Rb4CrPtF12 [R-3m, #166], same cell size and shape as K4CrPtF12 by DFT (PBE) => average nearest-neighbour interatomic distance 2.144 Å, average of the 12 shortest interatomic distances from the Rb site 3.003 Å
8H-zinc monosulfide, -3% biaxial (0001) strain at constant perpendicular cell length by DFT (PBE) => average nearest-neighbour interatomic distance 2.306 Å, shortest bond length from Zn to its first coordination sphere 2.306 Å, longest Zn bond length in the first coordination shell 2.321 Å